First-principles data

1. Sn2N3O10 (#8): DFT (r2SCAN) avg. NN distance at the N site (4 neighbors) 1.677 angstrom